DFT results

Fe5Co2 (#2) was studied in r2SCAN, where its average atomic basin volume of iron from Bader analysis equals 11.3 Å³ and its average atomic basin volume of cobalt from Bader analysis equals 11.7 Å³.